Computed values

With PET-OMAD-S (machine-learned potential), we obtain for Mg2Ge2PSb3 [C2] a VRH shear modulus G of 17.71 GPa, a Hill-averaged Young's modulus of 47.08 GPa, an ω_max(Γ) of the simulation cell of 345.6 1/cm, a ν_VRH of 0.329, an isotropic aggregate VP of 4.017 km s⁻¹ and a transverse elastic wave velocity in the polycrystal of 2.026 km s⁻¹. When InAs (F-43m) is measured, the shear modulus is 28 GPa and the Young's modulus is 74 GPa. With r2SCAN meta-GGA, we obtain for InAs [P42/mnm, No. 136] a VRH shear modulus G of 10.43 GPa, a Hill-averaged Young's modulus of 29.37 GPa, a C11 of 57.58 GPa, a C12 of 56.74 GPa and a C13 of 36.43 GPa. Calculations on RbLi2P [R-3m, No. 166] with PET-MAD-S 1.6 (machine-learned potential) yield a VRH shear modulus G of 15.48 GPa, a Hill-averaged Young's modulus of 37.87 GPa, a C11 of 77.26 GPa, a C12 of 12.33 GPa, a C13 of 0.98 GPa and a C33 of 38.13 GPa. Calculations on NaIrS2 [R-3m, No. 166] with MACE-MPA-0+D3(BJ) (machine-learned potential) yield a VRH shear modulus G of 44.81 GPa, a Hill-averaged Young's modulus of 113.2 GPa, a C11 of 209.3 GPa, a C12 of 66.92 GPa, a C13 of 45.24 GPa and a C33 of 76.73 GPa. With DFT (PBEsol), we obtain for Mg3BN3 [P4/mmm, No. 123] a VRH shear modulus G of 50.70 GPa, a Hill-averaged Young's modulus of 133.2 GPa, a C11 of 277.4 GPa, a C12 of 21.69 GPa and a C13 of 51.54 GPa. Calculations on Fe8In [I4/mmm, No. 139] with PET-OMat-S (machine-learned potential) yield a VRH shear modulus G of 65.53 GPa, a Hill-averaged Young's modulus of 167.3 GPa, a C11 of 175.4 GPa, a C12 of 103.0 GPa, a C13 of 96.48 GPa and a C33 of 182.4 GPa. With PET-MAD-S 1.6 (machine-learned potential), we obtain for Ag3Pt [I4/mmm, No. 139] a VRH shear modulus G of 33.77 GPa, a Hill-averaged Young's modulus of 92.15 GPa, a C11 of 143.2 GPa, a C12 of 94.75 GPa, a C13 of 102.2 GPa and a C33 of 133.9 GPa. Calculations on TaNb2AsBi2 [Imm2, No. 44] with PET-OMAD-S (machine-learned potential) yield a VRH shear modulus G of 54.31 GPa, a Hill-averaged Young's modulus of 143.0 GPa, a ν_VRH of 0.317, an isotropic aggregate VP of 4.199 km s⁻¹, a transverse elastic wave velocity in the polycrystal of 2.175 km s⁻¹ and a Debye temperature from elastic wave velocities of 263.9 K. Calculations on RbZn4P2As [P4/mmm, No. 123] with DFT (PBEsol) yield a VRH shear modulus G of 22.28 GPa, a Hill-averaged Young's modulus of 56.43 GPa, a C11 of 109.5 GPa, a C12 of 13.75 GPa and a C13 of 18.56 GPa. Calculations on Pb5GeSe6 [C2/m, No. 12] with MACE-MPA-0 (machine-learned potential) yield a VRH shear modulus G of 22.09 GPa, a Hill-averaged Young's modulus of 56.91 GPa, a ν_VRH of 0.288, an isotropic aggregate VP of 3.133 km s⁻¹, a transverse elastic wave velocity in the polycrystal of 1.709 km s⁻¹ and a Debye temperature from elastic wave velocities of 184.8 K. Calculations on MgCdO2 [R3m] with DFT (PBEsol) yield a VRH shear modulus G of 28.36 GPa, a Hill-averaged Young's modulus of 78.25 GPa, a C11 of 149.5 GPa, a C12 of 78.64 GPa and a C13 of 80.47 GPa. With PET-OMAD-S (machine-learned potential), we obtain for GaAl2Sb3 [P3m1, No. 156] a VRH shear modulus G of 27.79 GPa, a Hill-averaged Young's modulus of 69.86 GPa, a C11 of 90.78 GPa, a C12 of 29.56 GPa, a C13 of 23.40 GPa and a C33 of 97.13 GPa. Calculations on Mg2ZnCdPt2O8 [Imm2, No. 44] with SevenNet-l3i5 (machine-learned potential) yield a VRH shear modulus G of 43.23 GPa, a Hill-averaged Young's modulus of 116.9 GPa, an ω_max(Γ) of the simulation cell of 630.6 1/cm, a MgZnPtO4–MgCdPtO4 mixing energy (Imma endmembers as reference) of 8.565 meV per atom, a ν_VRH of 0.352 and an isotropic aggregate VP of 5.080 km s⁻¹. Calculations on Hg6S2TeSe3 [P1, No. 1] with Stillinger-Weber (force field) yield a VRH shear modulus G of 19.49 GPa, a Hill-averaged Young's modulus of 52.27 GPa, an ω_max(Γ) of the simulation cell of 337.7 1/cm, a Hg3SSe2–Hg3STe2 mixing energy (Cmc21 endmembers as reference) of 2.837 meV per atom, a ν_VRH of 0.341 and an isotropic aggregate VP of 3.160 km s⁻¹. Calculations on Ta3VWCr [Imm2, No. 44] with SevenNet-0 (machine-learned potential) yield a VRH shear modulus G of 29.74 GPa, a Hill-averaged Young's modulus of 85.20 GPa, an ω_max(Γ) of the simulation cell of 189.2 1/cm, a Ta4WCr–V4WCr mixing energy (P4/mmm endmembers as reference) of 49.63 meV per atom, a ν_VRH of 0.432 and an isotropic aggregate VP of 4.180 km s⁻¹. With PET-OMat-S (machine-learned potential), we obtain for Hf2WAu [P4/mmm, No. 123] a VRH shear modulus G of 51.45 GPa, a Hill-averaged Young's modulus of 138.7 GPa, a C11 of 218.1 GPa, a C12 of 139.5 GPa, a C13 of 123.8 GPa and a C33 of 172.3 GPa.